First-principles data

## Ru (P6_3/mmc), ordered alloy with Ge substituting for 1 of 16 Ru atoms, neutral Ru15Ge supercell, space group P-6m2, uniaxial tension along [0001], all other stress components relaxed
RPBE results
remark: not checked against measurements; earlier instabilities weren't tested; the pure host has one before its peak
ideal tensile strength σ_ideal at the first Cauchy stress maximum: 29.6 GPa
ε_eng at peak tensile stress: 11.4 %
relative change in ideal tensile strength (ITS) compared with the undoped material: -25.7 %